PBEsol on HSE06 geometries run on m-hafnium(IV) oxide, sulfur–zirconium complex (SO–ZrHf), charge +1, spin 1/2, on the O site with 3 Hf at a mean 2.08 Å, about C1 symmetry, nucleus: Hf with 6 O at 2.05 to 2.25 Å and 1 S at 2.43 Å, 2.43 Å from the atom with the most spin (remark: this charge is never the stable one) finished: spin-up minus spin-down electron count in the atom's Voronoi cell = 0.015 electrons
DD-PBE0 on HSE06 geometries run on elemental silicon, gold–iron complex (Au_Si–Fe_i), charge +1, spin 1, about Cs symmetry, nucleus: Si with 4 Si at 2.35 to 2.41 Å and 1 Fe at 2.66 Å, 2.66 Å from the atom with the most spin (remark: may be spin-contaminated) finished: spin-up minus spin-down electron count in the atom's Voronoi cell = 0.013 electrons
r²SCAN on HSE06 geometries run on 4H-carborundum, technetium dopant on a silicon site (TcSi), 4H polytype, charge +1, spin 1, on the quasi-cubic site of Si, about C3v symmetry, nucleus: C with 4 Si at 1.89 to 1.92 Å, 3.08 Å from the atom with the most spin finished: spin-up minus spin-down electron count in the atom's Voronoi cell = -0.005 electrons